crystal  symmetry  system  functional  result
zeta′-Au<sub>5</sub>Sn  -  Sn-site Y (YSn), site fraction 1/4  optB88-vdW  DOS within ~0.4 eV of E<sub>F</sub> 0.303 states/eV per atom
Ir<sub>7</sub>Ga  Fm-3m  neutral interstitial C atom (C<sub>i</sub>), 32-atom host supercell  OFR2  DOS within ~0.4 eV of E<sub>F</sub> 0.807 states/eV per atom
rock-salt GaTe  Fm-3m  -  AM05  DOS within ~0.4 eV of E<sub>F</sub> 0.391 states/eV per atom
Zr<sub>8</sub>C<sub>4</sub>N<sub>3</sub>O  R-3m  neutral Zr vacancy (VZr) (next to 3 C and 3 N), 32-atom host supercell  r2SCAN  DOS within ~0.4 eV of E<sub>F</sub> 0.224 states/eV per atom
MgHfZrPd  P4mm  Hf-site Ti (TiHf), site fraction 1/8  HSE06  DOS within ~0.4 eV of E<sub>F</sub> 0.454 states/eV per atom
Cr3Si-type Nb<sub>3</sub>Pt  -  Pt-site Ni (NiPt), site fraction 1/8  SG4  DOS within ~0.4 eV of E<sub>F</sub> 1.106 states/eV per atom
Sn<sub>4</sub>SiGe<sub>3</sub>  P3m1  -  AM05  DOS within ~0.4 eV of E<sub>F</sub> 0.048 states/eV per atom
Zr<sub>2</sub>CoNi<sub>2</sub>PdGe<sub>3</sub>  Amm2  -  HSE12s  DOS within ~0.4 eV of E<sub>F</sub> 0.450 states/eV per atom
Au<sub>8</sub>In<sub>3</sub>  C2/m  -  HSE12  DOS within ~0.4 eV of E<sub>F</sub> 0.213 states/eV per atom
Ti7CuAl6  P2/m  -  r²SCAN+rVV10  DOS within ~0.4 eV of E<sub>F</sub> 0.856 states/eV per atom
tetragonal BaTiRhP2  I-4m2, No. 119  -  PBEsol  DOS within ~0.4 eV of E<sub>F</sub> 0.475 states/eV per atom
Y6GeTe3Se2  C2/m  Br substituting for Te (site 1 of 2), 1 in 9  HSE06  DOS within ~0.4 eV of E<sub>F</sub> 0.337 states/eV per atom
TaWMo<sub>5</sub>  I4mm  neutral Ta-on-Mo antisite defect (TaMo) (site 5 of 5), 35-atom host supercell  PBEsol  DOS within ~0.4 eV of E<sub>F</sub> 0.493 states/eV per atom
Ti2PdAl8  P4/mmm  -  PBEsol  DOS within ~0.4 eV of E<sub>F</sub> 0.496 states/eV per atom
Zr<sub>4</sub>VC<sub>2</sub>N<sub>3</sub>  Imm2  neutral C-on-N antisite defect (C<sub>N</sub>) (site 3 of 3), 30-atom host supercell  vdW-DF2  DOS within ~0.4 eV of E<sub>F</sub> 0.413 states/eV per atom
Pu<sub>2</sub>Pt  Pnma  -  PBEsol  DOS within ~0.4 eV of E<sub>F</sub> 3.396 states/eV per atom; spin polarization near the Fermi level 81.03 %; Hill-averaged shear modulus G<sub>H</sub> 12.65 GPa; VRH Young's modulus 36.04 GPa; largest local magnetic moment (spin contribution) 5.037 Bohr magnetons; VRH Poisson's ratio 0.425